DFT results

compound & symmetry & system & functional & electron affinity (EA) [eV] \\
\hline
betaII-dilithium manganese silicate(1 2 0) & - & outermost layer Li, subsurface MnO, O and LiO, from the bulk band edges & r2SCAN+U & 1.0 \\
K2PaF7 & C2/c & (10-1) surface, ending in F over K, from the bulk band edges & r2SCAN meta-GGA & 3.7 \\
Ba₄MgSi₂N₆(0 1 1) & Fddd & outermost layer Ba, subsurface Ba and N, from the bulk band edges & HSE06 hybrid DFT & -0.3 \\
BaLa₂PdO₅(1 0 0) & P4/mbm & outermost layer La, subsurface 2 O, from the bulk band edges & HSE06 hybrid DFT & 0.2 \\
alpha-quartz-type boron arsenate(101̄1) & - & outermost layer a half layer of B, subsurface BO, from the bulk band edges & r2SCAN meta-GGA & 4.0 \\
Cu₄P₃Se₄(1 0 0) & P1̄ & outermost layer Cu, subsurface P, from the bulk band edges & r2SCAN meta-GGA & 4.3 \\
Ag2GeS3 & Cmc21 & (110) surface, ending in GeS2 over Ag, from the bulk band edges & r2SCAN meta-GGA & 4.9 \\
BaGe₂S₅(1 0 0) & Fd3̄m & outermost layer S, subsurface 2 S (out of Ge₂S₂), a half layer of Ba, 2 Ge (out of Ge₂S₂) and 4 S, from the bulk band edges & HSE06 hybrid DFT & 4.1 \\